complexation reaction [In(C2H7NO)(H2O)4]³⁺ + C2H7NO = [In(C2H7NO)2(H2O)2]³⁺ + 2 H2O in water, ligand, in any protonation state: ethanolamine
functional: ωB97M-V/SMD//B3LYP-D4 with 12 explicit outer waters plus a DLPNO-CCSD(T) correction found without them
remark: the same calculation in ωB97M-V/SMD missed its lab check; the method's mean absolute error on like measurements is 2.3 log units; a structure keeps a stray imaginary mode
log10 of the stability constant at 25 °C: 4.2

aqueous complexation reaction [Ru(NH3)5(H2O)]2+ + NH3 = [Ru(NH3)6]2+ + H2O
functional: DLPNO-CCSD(T)/CBS//B3LYP-D4 plus ωB97M-V/SMD solvation with no outer waters
remark: the same calculation in ωB97M-V/SMD missed its lab check; the method's mean absolute error on like measurements is 9.5 log units
log10 of the stability constant at 25 °C: 6.8

aqueous equilibrium [Cu(H2O)4]⁺ + C6H6NO6³⁻ ⇌ [Cu(C6H6NO6)(H2O)]²⁻ + 3 H2O, ligand, in any protonation state: nitrilotriacetate
functional: ωB97M-V/SMD//B3LYP-D4 with no outer waters
remark: this method missed its lab check; the method's mean absolute error on like measurements is 8.1 log units
log10 of the stability constant at 25 °C: 16.8
standard Gibbs free energy change for the reaction at 25 °C: -96.0 kJ mol⁻¹

aqueous equilibrium [Ce(H2O)9]⁴⁺ + HO2⁻ ⇌ [Ce(HO2)(H2O)7]³⁺ + 2 H2O, ligand, in any protonation state: peroxide
functional: ωB97M-V/SMD//B3LYP-D4 with no outer waters
remark: this method missed its lab check; the method's mean absolute error on like measurements is 8.1 log units
log10 of the stability constant at 25 °C: 30.9
standard Gibbs free energy change for the reaction at 25 °C: -176.2 kJ mol⁻¹

[Ru(H2O)6]^3+ + H2PO4^- <=> [Ru(H2PO4)(H2O)5]^2+ + H2O (aqueous), ligand, in any protonation state: phosphate
functional: r2SCAN-D4/SMD//B3LYP-D4 with no outer waters
remark: the same calculation in ωB97M-V/SMD missed its lab check; the method's mean absolute error on like measurements is 8.8 log units
log10 of the stability constant at 25 °C: 12.7

the aqueous equilibrium [Fe(H2O)6]³⁺ + P2O7⁴⁻ ⇌ [Fe(HP2O7)(OH)(H2O)3]⁻ + 2 H2O, ligand, in any protonation state: pyrophosphate
functional: ωB97M-V/C-PCM//B3LYP-D4 with no outer waters
remark: the same calculation in ωB97M-V/SMD missed its lab check
log10 of the stability constant at 25 °C: 78.8

aqueous-phase conversion of [Bi(H2O)8]³⁺ to [Bi(C2H3O2)(H2O)6]²⁺ by uptake of C2H3O2⁻ and loss of 2 H2O, ligand, in any protonation state: acetate
functional: r2SCAN-D4/SMD//B3LYP-D4 with no outer waters
remark: the same calculation in ωB97M-V/SMD missed its lab check; the method's mean absolute error on like measurements is 8.8 log units
log10 of the stability constant at 25 °C: 12.6

binding of C2O4²⁻ to [Cr(H2O)6]³⁺ in water to give [Cr(C2O4)(H2O)4]⁺ and 2 H2O, ligand, in any protonation state: oxalate
functional: LC-ωPBE-D3(BJ)/SMD//B3LYP-D4 with no outer waters
remark: the same calculation in ωB97M-V/SMD missed its lab check; the method's mean absolute error on like measurements is 8.8 log units
log10 of the stability constant at 25 °C: 26.5

aqueous ligand substitution [CoCl4(H2O)2]⁻ + Cl⁻ → [CoCl5(H2O)]²⁻ + H2O
functional: ωB97M-V/SMD//B3LYP-D4 with 12 explicit outer waters
remark: this method missed its lab check; the method's mean absolute error on like measurements is 1.8 log units; a closed shell was kept, though an open one is lower; a species may have a lower form
log10 of the stability constant at 25 °C: -5.7
standard Gibbs free energy change for the reaction at 25 °C: 32.7 kJ mol⁻¹

the aqueous equilibrium [Cr(H2O)6]³⁺ + C4H4O6²⁻ ⇌ [Cr(C4H4O6)(H2O)4]⁺ + 2 H2O, ligand, in any protonation state: L-tartrate
functional: ωB97M-V/SMD//B3LYP-D4 with no outer waters
remark: this method missed its lab check; the method's mean absolute error on like measurements is 8.1 log units
log10 of the stability constant at 25 °C: 22.1
standard Gibbs free energy change for the reaction at 25 °C: -126.4 kJ mol⁻¹

reaction of [Cu(H2O)6]²⁺ with C3H10N2 in water to give [Cu(C3H10N2)(H2O)3]²⁺ and 3 H2O, ligand, in any protonation state: 1,3-diaminopropane
functional: ωB97M-V/SMD//B3LYP-D4 with no outer waters
remark: this method missed its lab check; the method's mean absolute error on like measurements is 8.1 log units; a structure keeps a stray imaginary mode
log10 of the stability constant at 25 °C: 18.1
standard Gibbs free energy change for the reaction at 25 °C: -103.2 kJ mol⁻¹

aqueous complex-formation reaction Bi(HO2)2(H2O)4⁺ + HO2⁻ = Bi(HO2)2(H2O2)(OH)(H2O)⁰ + 2 H2O, ligand, in any protonation state: peroxide
functional: ωB97M-V/SMD//B3LYP-D4 with 12 explicit outer waters
remark: this method missed its lab check; the method's mean absolute error on like measurements is 1.8 log units
log10 of the stability constant at 25 °C: 7.7
standard Gibbs free energy change for the reaction at 25 °C: -44.1 kJ mol⁻¹

complexation reaction [AuI(H2O)] + I⁻ ⇌ [AuI2]⁻ + H2O in aqueous solution
functional: r2SCAN-D4/SMD//B3LYP-D4 with no outer waters
remark: the same calculation in ωB97M-V/SMD missed its lab check; the method's mean absolute error on like measurements is 8.8 log units
log10 of the stability constant at 25 °C: 14.7

the aqueous equilibrium [Au(H2O)4]³⁺ + C3H3N2⁻ ⇌ [Au(C3H4N2)(OH)(H2O)2]²⁺ + H2O, ligand, in any protonation state: pyrazole
functional: LC-ωPBE-D3(BJ)/SMD//B3LYP-D4 with no outer waters
remark: the same calculation in ωB97M-V/SMD missed its lab check; the method's mean absolute error on like measurements is 8.8 log units
log10 of the stability constant at 25 °C: 54.4

the aqueous equilibrium [TiF3(H2O)3]⁺ + F⁻ ⇌ [TiF4(H2O)2] + H2O
functional: ωB97M-V/SMD//B3LYP-D4 with 12 explicit outer waters
remark: this method missed its lab check; the method's mean absolute error on like measurements is 1.8 log units
log10 of the stability constant at 25 °C: 7.2
standard Gibbs free energy change for the reaction at 25 °C: -41.2 kJ mol⁻¹

the aqueous equilibrium [Cu(NH3)2]⁺ + NH3 + H2O ⇌ [Cu(NH3)3(H2O)]⁺
functional: PBE0-D3(BJ)/SMD//B3LYP-D4 with 12 explicit outer waters
remark: the same calculation in ωB97M-V/SMD missed its lab check; the method's mean absolute error on like measurements is 2.2 log units
log10 of the stability constant at 25 °C: 0.0

the aqueous equilibrium [Cd(H2O)7]²⁺ + C3H4N2 ⇌ [Cd(C3H4N2)(H2O)5]²⁺ + 2 H2O, ligand, in any protonation state: pyrazole
functional: ωB97M-V/SMD//B3LYP-D4 with no outer waters
remark: this method missed its lab check; the method's mean absolute error on like measurements is 8.1 log units
log10 of the stability constant at 25 °C: 2.3
standard Gibbs free energy change for the reaction at 25 °C: -13.2 kJ mol⁻¹

[Ni(H2O)6]²⁺ + C3H6NO3⁻ = [Ni(C3H6NO3)(H2O)4]⁺ + 2 H2O (aqueous), ligand, in any protonation state: L-serinate
functional: PBE0-D3(BJ)/SMD//B3LYP-D4 with no outer waters
remark: the same calculation in ωB97M-V/SMD missed its lab check; the method's mean absolute error on like measurements is 8.8 log units
log10 of the stability constant at 25 °C: 15.2

aqueous complexation reaction [Co(C3H4N2)(H2O)5]2+ + C3H4N2 = [Co(C3H4N2)2(H2O)4]2+ + H2O, ligand, in any protonation state: pyrazole
functional: ωB97M-V/SMD//B3LYP-D4 with no outer waters
remark: this method missed its lab check; the method's mean absolute error on like measurements is 8.1 log units
log10 of the stability constant at 25 °C: 1.5
standard Gibbs free energy change for the reaction at 25 °C: -8.5 kJ mol⁻¹

aqueous complexation reaction [Co(H2O)6]2+ + C5H5N = [Co(C5H5N)(H2O)5]2+ + H2O, ligand, in any protonation state: pyridine
functional: ωB97M-V/C-PCM//B3LYP-D4 with no outer waters
remark: the same calculation in ωB97M-V/SMD missed its lab check
log10 of the stability constant at 25 °C: 2.3

complexation reaction [CdCl2(H2O)4] + Cl⁻ ⇌ [CdCl3(H2O)3]⁻ + H2O in aqueous solution
functional: PBE0-D3(BJ)/SMD//B3LYP-D4 with 12 explicit outer waters
remark: the same calculation in ωB97M-V/SMD missed its lab check; the method's mean absolute error on like measurements is 2.2 log units
log10 of the stability constant at 25 °C: 1.4

[Au(NH3)(H2O)]⁺(aq) + NH3(aq) ⇌ [Au(NH3)2]⁺(aq) + H2O
functional: ωB97M-V/SMD//B3LYP-D4 with no outer waters
remark: this method missed its lab check; the method's mean absolute error on like measurements is 8.1 log units
log10 of the stability constant at 25 °C: 12.4
standard Gibbs free energy change for the reaction at 25 °C: -70.5 kJ mol⁻¹

the aqueous equilibrium [PtCl5(H2O)]⁻ + Cl⁻ ⇌ [PtCl6]²⁻ + H2O
functional: DLPNO-CCSD(T)/CBS//B3LYP-D4 plus ωB97M-V/SMD solvation with no outer waters
remark: the same calculation in ωB97M-V/SMD missed its lab check; the method's mean absolute error on like measurements is 9.5 log units
log10 of the stability constant at 25 °C: 10.3

aqueous complex-formation reaction Ag(H2O)5⁺ + C2H4NO2⁻ = Ag(C2H4NO2)(H2O)3⁰ + 2 H2O, ligand, in any protonation state: glycinate
functional: r2SCAN-D4/SMD//B3LYP-D4 with no outer waters
remark: the same calculation in ωB97M-V/SMD missed its lab check; the method's mean absolute error on like measurements is 8.8 log units; a structure keeps a stray imaginary mode
log10 of the stability constant at 25 °C: 8.8

the aqueous equilibrium [Fe(H2O)6]²⁺ + NO3⁻ ⇌ [Fe(NO3)(H2O)5]⁺ + H2O, ligand, in any protonation state: nitrate
functional: LC-ωPBE-D3(BJ)/SMD//B3LYP-D4 with no outer waters
remark: the same calculation in ωB97M-V/SMD missed its lab check; the method's mean absolute error on like measurements is 8.8 log units
log10 of the stability constant at 25 °C: 1.2

ligand substitution in water ([Ag(H2O)5]⁺ + S2O3²⁻ ⇄ [Ag(S2O3)(H2O)]⁻ + 4 H2O), ligand, in any protonation state: thiosulfate
functional: LC-ωPBE-D3(BJ)/SMD//B3LYP-D4 with no outer waters
remark: the same calculation in ωB97M-V/SMD missed its lab check; the method's mean absolute error on like measurements is 8.8 log units; a structure keeps a stray imaginary mode
log10 of the stability constant at 25 °C: 18.5

[Ca(H2O)8]²⁺ + NO3⁻ = [Ca(NO3)(H2O)6]⁺ + 2 H2O (aqueous), ligand, in any protonation state: nitrate
functional: PBE0-D3(BJ)/SMD//B3LYP-D4 with 12 explicit outer waters
remark: the same calculation in ωB97M-V/SMD missed its lab check; the method's mean absolute error on like measurements is 2.2 log units
log10 of the stability constant at 25 °C: 4.7

the aqueous equilibrium [Al(H2O)6]³⁺ + C2H4NO2⁻ ⇌ [Al(C2H4NO2)(H2O)4]²⁺ + 2 H2O, ligand, in any protonation state: acetohydroxamate
functional: ωB97M-V/SMD//B3LYP-D4 with 12 explicit outer waters plus a DLPNO-CCSD(T) correction found without them
remark: the same calculation in ωB97M-V/SMD missed its lab check; the method's mean absolute error on like measurements is 2.3 log units
log10 of the stability constant at 25 °C: 10.3

reaction [Ni(H2O)6]²⁺ + C6H4O2²⁻ ⇌ [Ni(C6H4O2)(H2O)4] + 2 H2O in aqueous solution, ligand, in any protonation state: catecholate
functional: r2SCAN-D4/SMD//B3LYP-D4 with no outer waters
remark: the same calculation in ωB97M-V/SMD missed its lab check; the method's mean absolute error on like measurements is 8.8 log units; a structure keeps a stray imaginary mode
log10 of the stability constant at 25 °C: 26.1

complexation equilibrium [RuF(H2O)5]²⁺ + F⁻ ⇌ [RuF2(H2O)4]⁺ + H2O in water
functional: ωB97M-V/SMD//B3LYP-D4 with no outer waters
remark: this method missed its lab check; the method's mean absolute error on like measurements is 8.1 log units
log10 of the stability constant at 25 °C: 18.5
standard Gibbs free energy change for the reaction at 25 °C: -105.3 kJ mol⁻¹

reaction of aqueous [CeF2(H2O)6]⁺ with F⁻ yielding dissolved [CeF3(H2O)3] plus 3 H2O
functional: r2SCAN-D4/SMD//B3LYP-D4 with 12 explicit outer waters
remark: the same calculation in ωB97M-V/SMD missed its lab check; the method's mean absolute error on like measurements is 1.9 log units; Ce's f orbital was held fixed, which can move it by several kJ/mol
log10 of the stability constant at 25 °C: -3.6

[In(NH2OH)(H2O)5]³⁺(aq) + NH2OH(aq) ⇌ [In(NH2OH)2(H2O)4]³⁺(aq) + H2O, ligand, in any protonation state: hydroxylamine
functional: LC-ωPBE-D3(BJ)/SMD//B3LYP-D4 with no outer waters
remark: the same calculation in ωB97M-V/SMD missed its lab check; the method's mean absolute error on like measurements is 8.8 log units
log10 of the stability constant at 25 °C: 4.6